DFT results

[r²SCAN+U] Ba₃Ce₂O₆ (C2/m, No. 12): net moment = 0.0 μB per atom
[r²SCAN+rVV10] K2MnGeTe4 (I-42m): mean spins with what they induce (Mn) = 5 μB
[r²SCAN+U+rVV10] Rb₃Mn₂Br₅Cl₂ (I4/mmm, No. 139): mean Bader charge (Rb) = 0.87 e, mean Bader charge (Mn) = 1.38 e, mean Bader charge (Br) = -0.75 e, mean Bader charge (Cl) = -0.81 e
[r²SCAN+U] CsNa₂CeI₆ (R3, No. 146): distance to the next valence band of its spin = 0.45 eV, distance to the valence top of the other spin = 0.45 eV